Calculated properties

AgCdGaTe3 (space group Cm, no. 8)
functional: r2SCAN+rVV10
bulk modulus K: 46 GPa

wurtzite GaN (space group P63mc)
functional: r2SCAN
bulk modulus K: 197 GPa
experiment: bulk modulus 195 GPa (wurtzite)

LaMg4Ga3 (space group P4/mmm, no. 123)
functional: r2SCAN
bulk modulus K: 54 GPa

Bi3Mn4O12(NO3) (bismuth manganese oxynitrate) (space group P312, no. 149)
functional: r2SCAN+U+rVV10
bulk modulus K: 100 GPa

double perovskite Sm2CoMnO6
functional: r2SCAN+U
bulk modulus K: 183 GPa

ScRuAl2 (space group P21/m)
functional: r2SCAN
bulk modulus K: 119 GPa

C8H18Cl2Cu2S2 (space group P2_1/c, no. 14)
functional: r2SCAN+rVV10
bulk modulus K: 28 GPa

In2GeS4 (space group C2/m, no. 12)
functional: r2SCAN
bulk modulus K: 58 GPa

C18H32Cl2N2O4 (space group P-1, no. 2)
functional: r2SCAN+rVV10
bulk modulus K: 13 GPa

Hf3Zr3FeBi2 (space group P-62m, no. 189)
functional: r2SCAN
bulk modulus K: 111 GPa

Ti(N3)Cl3 (space group P-1)
functional: r2SCAN+rVV10
bulk modulus K: 14 GPa

BaCu2 (space group I4_1/amd, no. 141)
functional: r2SCAN
bulk modulus K: 43 GPa